We ran GGA-PBEsol on the (100) facet of Pt<sub>2</sub>Si in I4/mmm (7.9 Å thick film) and found that its mean distance to the nearest neighbour is 2.431 Å, its distance between the film's outermost nuclei is 5.996 Å and its shortest distance between two atoms is 2.407 Å.
We ran GGA-PBEsol on the (110) facet of CoFe in Pm-3m (7.9 Å thick film) and found that its mean distance to the nearest neighbour is 2.378 Å, its distance between the film's outermost nuclei is 5.992 Å and its shortest distance between two atoms is 2.332 Å.
When the (010) surface of Nb2O5 in Pmmn (19.3 Å film) is calculated with GGA-PBEsol, the mean distance to the nearest neighbour is 1.864 Å, the distance between the film's outermost nuclei is 17.42 Å and the shortest distance between two atoms is 1.791 Å.
We ran GGA-PBEsol on the (11-20) facet of ordered Mg<sub>0.4</sub>Zn<sub>0.6</sub>S in R3m (5.8 Å thick film) and found that its mean distance to the nearest neighbour is 2.302 Å, its distance between the film's outermost nuclei is 4.237 Å and its shortest distance between two atoms is 2.231 Å.